First-principles data

formula & symmetry & case & method & remark & substitution energy E$_{sub}$ [eV] \\
\hline
Al$_{6}$PAsSb$_{4}$ & P1, #1 & Sn at the Al position (site 6 of 6), 1 in every 24 substituted & DFT-PBEsol & doubtful & 1.2 \\